DFT results

Crystal	Symmetry	System	lab value	Theory	Remark	Result
Br6 Ca1 In2 Pb1	R3	uniaxially strained by +3% along [0001]	-	r2SCAN	without LO-TO splitting	highest Γ-point phonon frequency 179 1/cm
Hf2CrIn	P4/mmm	+2.4% uniaxial strain along [100], other dimensions held	-	PBEsol	doubtful: differences from other cells or methods may come from unequal k-meshes, smearings or other settings	wavenumber of the lowest-lying optical phonon at the Brillouin zone centre (negative if imaginary) 80.96 1/cm
ordered Ga0.5Al0.5N	Pmc21	(001) biaxial strain, ε = -1%	Ga0.5Al0.5N (alloy, P63mc): electron mobility 74 cm²/(V s) (film, 4.4e+18 carriers per cm³, n-type, Si-In co-doped); Ga0.5Al0.5N (alloy, wurtzite, P63mc): hole mobility 2.7 cm²/(V s) (film, 2.2e+17 carriers per cm³, p-type, Mg-doped, on AlN/sapphire template)	PBEsol on HSE06 bands with spin–orbit coupling	-	orientation-averaged electron mobility at 300 K 964.9 cm²/Vs; average electron mobility μ_e parallel to the strain plane at 300 K 1014 cm²/Vs; electron drift mobility at 300 K, perpendicular to the strain plane 866.4 cm²/Vs; directionally averaged hole mobility at 300 K 42.27 cm²/Vs; average μ_h in the strain plane at 300 K 51.27 cm²/Vs; hole mobility μ_h normal to the plane of strain at 300 K 24.27 cm²/Vs
Br2 Li4 O1	I4/mmm	+2.25% uniaxial deformation along [110], cell otherwise fixed	-	DD-RSH-CAM	-	calculated band gap 7.64 eV